* Li3AsO4 (space group I-42m): DSH calculated band gap 9.04 eV
* As₂CaSrZn (space group Cmc2₁, no. 36), +0.8% biaxial strain in the (100) plane: r2SCAN+SOC calculated band gap 1.04 eV
* Cl₆K₃Sc (space group R-3, no. 148): LDA calculated band gap 4.08 eV
* Hf₂NZn (space group P6₃/mmc, no. 194), at 4.5 GPa: SCAN+rVV10 calculated band gap 0.00 eV
* Al₂Au₃Sc (space group P4/mmm, no. 123): HISS calculated band gap 0.00 eV
* Hf₂N₂Se (space group Immm, no. 71): DSH calculated band gap 3.21 eV
* B₂S₆SiSr (space group P1, no. 1): PBEsol calculated band gap 2.50 eV
* MoNbPt₆ (space group P-6m2, no. 187): r²SCAN calculated band gap 0.00 eV
* HfMn₄Zn (space group F-43m, no. 216): HSE06 calculated band gap 0.00 eV
* HfN₄Ti₂V (space group Pmm2, no. 25): PBEsol calculated band gap 0.00 eV
* scheelite-type HfO₄Si: AM05 calculated band gap 4.85 eV; vs experiment: HfO4Si (amorphous): band gap = 6.0 eV
* In₃NaSb₂Te₂ (space group P-4m2, no. 115): HLE17 calculated band gap 0.37 eV